compound, space group, case, theory, remark, result
BH2 adsorbed on Rh(111) precovered with 1.3 hfac per nm², -, "1.57 nm² cell, hfac: hexafluoroacetylacetonate", rev-vdW-DF2, this method missed its lab check on clean surfaces, formation energy (against BH3(g) and H2(g)) -2.28 eV
adsorbate-free W (110) facet, -, "surface W atom (bonded to H and 10 W, and to Si of the adsorbate; level with the adsorbate-free surface's top heavy atom; one of 3 alike) beside intact adsorbed SiH4, surface coverage 0.88 nm⁻²", PBEsol ΔSCF on r²SCAN+rVV10 geometries, "its lab check passed, but had no case like this; partly dissociated, with a bond stretched by over 18%; at best metastable, as a reacted form is lower", "core-level W 4f7/2 binding energy (from the Fermi level, calibrated to one measured line) 31.10 eV; core-level W 4f7/2 binding-energy shift (relative to the substrate's own line) -0.29 eV"
4H-SiC, P63mc, "Mo on Si's site, 4H polytype, charge 0, spin 1, on the quasi-cubic site of Si, about C3v symmetry, nucleus: C with 4 Si at 1.88 to 1.89 Å, 4.86 Å from the atom with the most spin, mean of 3 alike", HSE, -, principal ¹³C hyperfine value (smallest in size) 1.08 MHz; principal ¹³C hyperfine value (middle in size) 1.11 MHz; principal ¹³C hyperfine value (largest in size) 2.05 MHz; core-polarization part of the isotropic ¹³C hyperfine coupling -0.14 MHz
(CH3)2NNH2 adsorbed on Ir(111) already carrying 2.9 CH2CHCH2 adsorbates per square nanometre, -, 1.03 nm² surface supercell, RPBE//rev-vdW-DF2, the same calculation in rev-vdW-DF2 missed its lab check on clean surfaces, adsorption energy (negative if bound) 0.86 eV; change in adsorption energy from the clean surface (positive if weaker) 1.33 eV